Simulation summary

With PET-OMat-S (machine-learned potential), we obtain for FeCo3Ag intermetallic (Cmcm, orthorhombic) (remark: without LO-TO splitting) a highest zone-center phonon of 259 cm-1.
Calculations on Ta3Ni intermetallic (Pm-3n, cubic) with HSE06 (remark: without LO-TO splitting) yield a highest zone-center phonon of 283 cm-1.
Calculations on PdNi3 intermetallic (I4/mmm, tetragonal) with PBEsol (remark: without LO-TO splitting) yield a highest zone-center phonon of 277 cm-1.
With PET-OMat-S (machine-learned potential), we obtain for Nb6Cu7 intermetallic (R-3m, rhombohedral) (remark: without LO-TO splitting) a highest zone-center phonon of 299 cm-1.
Calculations on C8O4Te2 (Pnnm, orthorhombic) (+3% biaxial strain in the (001) plane) with r2SCAN+D3(BJ) (remark: without LO-TO splitting) yield a highest zone-center phonon of 1828 cm-1.
Calculations on FeMn5 intermetallic (P4/mmm, tetragonal) with SevenNet-l3i5 (machine-learned potential) (remark: without LO-TO splitting) yield a highest zone-center phonon of 263 cm-1.
Calculations on Ba2AuO2F (R-3m, rhombohedral) with SevenNet-0 (machine-learned potential) (remark: without LO-TO splitting) yield a highest zone-center phonon of 564 cm-1.
With PET-OMat-S (machine-learned potential), we obtain for InPS2Se2 (P1, triclinic) (remark: without LO-TO splitting) a highest zone-center phonon of 507 cm-1.
With EAM (force field), we obtain for FeAu9Cu2 intermetallic (P4/mmm, tetragonal) (remark: without LO-TO splitting) a highest zone-center phonon of 178 cm-1.
Calculations on Ga5Al2As4P3 (R3m) with PET-OMAD-S (machine-learned potential) (remark: without LO-TO splitting) yield a highest zone-center phonon of 430 cm-1.
Calculations on HfTiSi (hafnium titanium silicide) (P4/nmm, tetragonal) with PET-MAD-S 1.6 (machine-learned potential) (remark: without LO-TO splitting) yield a highest zone-center phonon of 345 cm-1.
With PET-OMat-S (machine-learned potential), we obtain for La2FeNiO6 (R-3) (remark: without LO-TO splitting) a highest zone-center phonon of 593 cm-1.